{"compound": "the reaction Hf(HN(CH3)2)(N(CH3)2)3(NH2)* → Hf(N(CH3)2)3(NH2)* + HN(CH3)2* on Hf/N-terminated HfN(100)", "method": "rev-vdW-DF2", "Hf-N distance in the transition state (breaking bond) [Å]": 3.04, "magnitude of the transition state's imaginary frequency (rigid slab) [cm-1]": 24, "net Bader charge on the adsorbate in the transition state [e]": -0.68, "zero-point correction to the forward barrier [eV]": -0.05}